Calculations on rutile TiO2 with 1 Zr for Ti in 8 formula units ((101) film clamped to the lattice of MoO2, space group P1, the ideal rutile cell's axes, single domain at 0 K and fixed strain) with DFT (LDA) (remark: the same calculation in r2SCAN+rVV10 missed its lab check; for one orientation of the dopants; the cell is polar, so this may be a frozen ferroelectric's response; undoped rutile TiO2 comes out much too soft) yield a mean static permittivity of 168, a static permittivity normal to the film of 139, a static permittivity along a of 141, a static permittivity along b of 173 and a static permittivity along c of 191.
With DFT-HSE06, we obtain for a vacancy of Si in HfSiO4 in I41/amd (charge 0, spin 1, about C1 symmetry, nucleus: O with 2 Hf at 1.97 Å, 2.38 Å from the atom with the most spin) (remark: a lower, rearranged state exists; the state is in doubt) a principal ¹⁷O hyperfine value (smallest in size) of -3.86 MHz, a principal ¹⁷O hyperfine value (middle in size) of -4.74 MHz, a principal ¹⁷O hyperfine value (largest in size) of -18.9 MHz and a core-polarization part of the isotropic ¹⁷O hyperfine coupling of 4.08 MHz.